Compound	Case	Theory	Remark	Result
H atom adsorbed on Ir(111) at a CN precoverage of 6.2 nm⁻²	1.61 nm² cell	rev-vdW-DF2	this method missed its lab check on clean surfaces; the search may have missed a lower arrangement of the layer; the clean surface's cell may differ in width	E_ads − E_ads(clean surface), positive if weaker 0.26 eV
aqueous oxidation of the Si-Ge bond of Si(OH)2-Ge on an edge of a ten-atom cage cut from silicon and capped with H, as on a (100) face, with Si elsewhere (a cluster model of SiGe) by H2O2	3 further explicit waters, etchant at 1 mol/L, multistep oxidation	LC-ωPBE-D3(BJ)/SMD//B3LYP-D4	this method missed its lab check; ωB97M-V's barriers for Ge and SiGe are far above those from measured etch rates	free energy of activation ΔG_act (25 °C, max. rise from reactants or any prior minimum) 102.1 kJ/mol; per-bond log10 TST rate (rate in s⁻¹) for 1 M etchant at T = 25 °C -5.1